We ran transition-state theory on rev-vdW-DF2//r2SCAN+rVV10 on the reaction O-H* + O-AlBr2* → (O)2AlBr* + HBr (later ligand exchange; following O-H* + AlBr3 → O-AlBr2* + HBr; the grafted Al is bonded to one O and two OH of the surface) on hydroxylated alpha-Al2O3 (0001) surface with 15.3 bridging OH groups per square nanometre (surface cell area 1.37 nm²) (remark: r2SCAN+rVV10 missed its lab check on barriers; the products lie above the transition state) and found that its log10 of the rate constant of crossing the barrier in s⁻¹ (100 °C) is 8.9, its log10 of the rate constant of crossing the barrier in s⁻¹ (200 °C) is 9.7, its log10 of the rate constant of crossing the barrier in s⁻¹ (300 °C) is 10.2 and its log10 of the rate constant of crossing the barrier in s⁻¹ (400 °C) is 10.6.